DFT results

rhombohedral SrBiO3 (space group R-3, no. 148); HSE06 hybrid DFT; computed band gap with SOC: 0.00 eV
rhombohedral CaMg2Au2Ga2 (space group R-3m, no. 166); r2SCAN meta-GGA; computed band gap with SOC: 0.00 eV
orthorhombic Ag7Zn2GaSn2 (space group Cmmm, no. 65); r2SCAN meta-GGA; computed band gap with SOC: 0.00 eV
Ca2Rh4Sn3Ge (space group P-4m2); r2SCAN meta-GGA; computed band gap with SOC: 0.00 eV